* CaCdAsH (space group P3m1): r2SCAN E_f -0.6 eV atom⁻¹
* zinc-blende mercury selenide: r2SCAN+rVV10 D_calc 8.00 g/cm^3, energy relative to the most stable decomposition products 24 meV per atom, cohesion energy 1.95 eV atom⁻¹, total DOS at the Fermi energy 0.01 per eV per atom; vs measured: density = 8.27 g/cm³ (zincblende), cohesive energy = 344 kJ/mol (heats of formation)